Simulation summary

InAlSb2 (I-42d) by DFT-r2SCAN → slope of the CB edge energy vs. temperature at T = 300 K in a fixed cell -0.15 meV/K, zero-point renormalization of the conduction band minimum at fixed lattice parameters -12 meV, electron–phonon renormalisation of the conduction band minimum at 300 K with fixed lattice parameters -48 meV
Cd<sub>3</sub>HgTe<sub>4</sub> (P-4m2) by DFT-r2SCAN → slope of the CB edge energy vs. temperature at T = 300 K in a fixed cell 0.00 meV/K, zero-point renormalization of the conduction band minimum at fixed lattice parameters -9 meV, electron–phonon renormalisation of the conduction band minimum at 300 K with fixed lattice parameters -7 meV
indium monosulfide (Pnnm) by DFT-r2SCAN → slope of the CB edge energy vs. temperature at T = 300 K in a fixed cell -0.38 meV/K, zero-point renormalization of the conduction band minimum at fixed lattice parameters -55 meV, electron–phonon renormalisation of the conduction band minimum at 300 K with fixed lattice parameters -139 meV
stannite ZnCu<sub>2</sub>SiTe<sub>4</sub> by DFT-r2SCAN → slope of the CB edge energy vs. temperature at T = 300 K in a fixed cell -0.15 meV/K, zero-point renormalization of the conduction band minimum at fixed lattice parameters -17 meV, electron–phonon renormalisation of the conduction band minimum at 300 K with fixed lattice parameters -53 meV
InAl3N4 (Cm) by DFT-r2SCAN → temperature derivative of the valence band maximum energy at 300 K without thermal expansion 0.20 meV/K, VBM ZPR (fixed lattice) 168 meV, valence band edge shift at 300 K (fixed lattice) 202 meV
GaAl3Sb4 (P-43m) by DFT-r2SCAN → temperature derivative of the valence band maximum energy at 300 K without thermal expansion 0.16 meV/K, VBM ZPR (fixed lattice) 22 meV, valence band edge shift at 300 K (fixed lattice) 57 meV
zinc-blende aluminum nitride by DFT-r2SCAN → slope of the CB edge energy vs. temperature at T = 300 K in a fixed cell -0.10 meV/K, zero-point renormalization of the conduction band minimum at fixed lattice parameters -116 meV, electron–phonon renormalisation of the conduction band minimum at 300 K with fixed lattice parameters -129 meV
NiCs<sub>3</sub>F<sub>7</sub> (P4/mbm) by DFT-r2SCAN (remark: The zero-point shift is larger than 1.5 eV, far beyond any that we have tested, so it's doubtful; By 300 K the gap moves by over half of itself, which is too much for a theory of second order) → temperature derivative of the valence band maximum energy at 300 K without thermal expansion 1.49 meV/K, VBM ZPR (fixed lattice) 284 meV, valence band edge shift at 300 K (fixed lattice) 642 meV
sinoite (disilicon dinitride oxide) by DFT-r2SCAN → temperature derivative of the valence band maximum energy at 300 K without thermal expansion 0.28 meV/K, VBM ZPR (fixed lattice) 310 meV, valence band edge shift at 300 K (fixed lattice) 357 meV
β-Ga2Se3 (Cc) by DFT-r2SCAN → slope of the CB edge energy vs. temperature at T = 300 K in a fixed cell -0.33 meV/K, zero-point renormalization of the conduction band minimum at fixed lattice parameters -41 meV, electron–phonon renormalisation of the conduction band minimum at 300 K with fixed lattice parameters -117 meV
scheelite-type barium molybdate (I4<sub>1</sub>/a) by DFT-r2SCAN → temperature derivative of the valence band maximum energy at 300 K without thermal expansion 0.74 meV/K, VBM ZPR (fixed lattice) 313 meV, valence band edge shift at 300 K (fixed lattice) 461 meV
ScY<sub>3</sub>O<sub>6</sub> (R-3) by DFT-r2SCAN → temperature derivative of the valence band maximum energy at 300 K without thermal expansion 0.34 meV/K, VBM ZPR (fixed lattice) 305 meV, valence band edge shift at 300 K (fixed lattice) 357 meV
zinc-blende AlP (F-43m) by DFT-r2SCAN → slope of the CB edge energy vs. temperature at T = 300 K in a fixed cell -0.13 meV/K, zero-point renormalization of the conduction band minimum at fixed lattice parameters -41 meV, electron–phonon renormalisation of the conduction band minimum at 300 K with fixed lattice parameters -63 meV
Ge3SiO8 (P3221) by DFT-r2SCAN → temperature derivative of the valence band maximum energy at 300 K without thermal expansion 0.65 meV/K, VBM ZPR (fixed lattice) 462 meV, valence band edge shift at 300 K (fixed lattice) 586 meV
AlGaSb<sub>2</sub> (I-42d) by DFT-r2SCAN → slope of the CB edge energy vs. temperature at T = 300 K in a fixed cell -0.18 meV/K, zero-point renormalization of the conduction band minimum at fixed lattice parameters -18 meV, electron–phonon renormalisation of the conduction band minimum at 300 K with fixed lattice parameters -60 meV
calcium stannate (Pnma) by DFT-r2SCAN → temperature derivative of the valence band maximum energy at 300 K without thermal expansion 0.46 meV/K, VBM ZPR (fixed lattice) 316 meV, valence band edge shift at 300 K (fixed lattice) 389 meV